Simulation summary

| Compound | System | Theory | Remark | Result |
|---|---|---|---|---|
| amorphous Si3N4 with 4.3 NH2 and 4.3 NH per 100 Å² of surface | reaction Ru(tmm)(CO)3 → Ru(tmm)(CO)2* + CO (Ru(tmm)(CO)3 = tricarbonyl(trimethylenemethane)ruthenium) at a full inhibitor layer of CF3COOH (bound by CF3COOH + NH2* → C2O2F3* + NH3; 3.4 per nm²), cell footprint 1.16 nm², gas pressure set to 10 Pa | transition-state theory on HSE06-D3(BJ)//r2SCAN+rVV10 | not checked against measurements; its edge-sharing tetrahedra may be unusually reactive; one patch of a glass that a learned potential made; the slab has a lower form; with estimated vibrations | log10 of the rate constant from the adsorbed state in s⁻¹ at 250 °C -9.6 |
| bare W(110) | reaction MoCl5 → MoCl4* + Cl* at a full inhibitor layer of benzaldehyde (bound by benzaldehyde → C7H5O* + ½ H2; 2.0 per nm²), 1.48 nm² cell, gas at 10 Pa | transition-state theory on rev-vdW-DF2//r2SCAN+rVV10 | not checked against measurements; an unconfirmed saddle; other bonds change too; the inhibitors move aside, over an unknown barrier; with estimated vibrations | log10 of the rate constant from the adsorbed state in s⁻¹ at 400 °C 4.5 |
| amorphous SiO2 with 4.1 OH per nm² | reaction O-H* + Ru(acac)2(CO)2 → O-Ru(acac)(CO)2* + Hacac (Ru(acac)2(CO)2 = bis(acetylacetonato)dicarbonylruthenium) at a full inhibitor layer of acetic acid (bound by AcOH + OH* → C2H3O2* + H2O; 3.4 per nm²), 1.45 nm² cell, gas at 10 Pa | transition-state theory on rev-vdW-DF2//r2SCAN+rVV10 | not checked against measurements; crowded by its periodic images; from a constrained structure, not a true saddle; one patch of a glass that a learned potential made; other bonds change too; the slab has a lower form; with estimated vibrations | log10 of the rate constant from the adsorbed state in s⁻¹ at 250 °C -10.4 |
| amorphous Al2O3 with 7.2 OH per nm² | reaction O-H* + Mo(NtBu)2(NMe2)2 → O-Mo(NtBu)2(NMe2)* + HNMe2 (Mo(NtBu)2(NMe2)2 = bis(tert-butylimido)bis(dimethylamido)molybdenum) at a full inhibitor layer of ethanol (bound by EtOH + OH* → C2H5O* + H2O; 5.4 per nm²), less one molecule per cell,, 1.11 nm² cell, gas at 10 Pa | transition-state theory on ωB97M-V//r2SCAN+rVV10 | not checked against measurements; crowded by its periodic images; from a constrained structure, not a true saddle; one patch of a glass that a learned potential made; the slab has a lower form; the top may be a constrained point on the way into the layer; with estimated vibrations | log10 of the rate constant from the adsorbed state in s⁻¹ at 250 °C -13.9 |
| bare Ru(0001) slab | reaction Ru(chd)(CO)3 → Ru(chd)(CO)3* (between the inhibitors; Ru(chd)(CO)3 = tricarbonyl(1,3-cyclohexadiene)ruthenium) at a full inhibitor layer of ethanol (bound by EtOH → C2H5O* + ½ H2; 5.7 per nm²), less one molecule per cell,, cell footprint 1.57 nm², gas pressure set to 10 Pa | transition-state theory on optB88-vdW//r2SCAN+rVV10 | not checked against measurements; from a constrained structure, not a true saddle; the top may be a constrained point on the way into the layer; with estimated vibrations | log10 of the rate constant from the adsorbed state in s⁻¹ at 250 °C -0.8 |
| clean TiN(100) | reaction APTES → C9H22NO3Si* + H* (by C-H scission, with the H going to the surface's N; APTES = (3-aminopropyl)triethoxysilane), cell footprint 1.16 nm², gas pressure set to 10 Pa | transition-state theory on rev-vdW-DF2//r2SCAN+rVV10 | this method missed its lab check on sticking probabilities; crowded by its periodic images; with estimated vibrations | log10 of the rate constant from the adsorbed state in s⁻¹ at 250 °C 2.7 |
| amorphous HfO2 film surface with an areal OH density of 6.7/nm² | reaction O-H* + HfI4 → O-HfI3* + HI at a full inhibitor layer of butanethiol (bound by BuSH + OH* → C4H9S* + H2O; 3.3 per nm²), cell footprint 1.19 nm², gas pressure set to 10 Pa | transition-state theory on HSE06-D3(BJ)//r2SCAN+rVV10 | not checked against measurements; one patch of a glass that a learned potential made; with estimated vibrations | log10 of the rate constant from the adsorbed state in s⁻¹ at 250 °C -1.2 |